Calculated properties

## Sc5Co2Te [Fmmm], V substituting for Sc (4-fold site), 1 in 20
HSE06 results
ΔE_sub: 0.19 eV

## AlAu5Mg [P4/mmm], Cu substitutional on Au (12-fold site), 1 out of 20
HSE06 results
ΔE_sub: 0.29 eV

## 2H-niobium diselenide, Te substitutional on Se, 1 out of 16
TM results
remark: doubtful: it includes the strain energy of another functional's geometry
ΔE_sub: 0.68 eV

## RhCu3Al6 [P3m1], In substituting for Al (site 1 of 6), 1 in 18
optB88-vdW results
remark: doubtful: it includes the strain energy of another functional's geometry
ΔE_sub: 0.75 eV

## NiRh7 [Fm-3m], Cu substitutional on Ni, 1 out of 4
SevenNet-0 (machine-learned potential) results
ΔE_sub: 0.13 eV

## Y3AuZn2 [P-3m1], Ni substituting for Au, 1 in 6
r²SCAN results
ΔE_sub: 1.27 eV

## Ba2O6RuTi [I4/mmm], Sr substitutional on Ba, 1 out of 6
BEEF-vdW results
remark: doubtful: it includes the strain energy of another functional's geometry
ΔE_sub: -0.06 eV

## AlCTi3 [Pm-3m], Ga substitutional on Ti, 1 out of 24
r²SCAN results
ΔE_sub: 2.02 eV

## Co5Ni3 [Cmmm], Rh substituting for Co (site 1 of 3), 1 in 20
PBEsol results
ΔE_sub: 0.20 eV

## beta-K2SO4-type barium orthosilicate, Sr substitutional on Ba (7-fold site), 1 out of 8
optB88-vdW results
remark: doubtful: it includes the strain energy of another functional's geometry
ΔE_sub: -0.19 eV

## Hf5Si3 [P63/mcm], Pb substituting for Si, 1 in 12
AM05 results
remark: doubtful: it includes the strain energy of another functional's geometry
ΔE_sub: 2.53 eV

## AsS2Sb2 [C2/m], Ag substitutional on Sb (3-fold site), 1 out of 12
r2SCAN+rVV10 results
ΔE_sub: 1.66 eV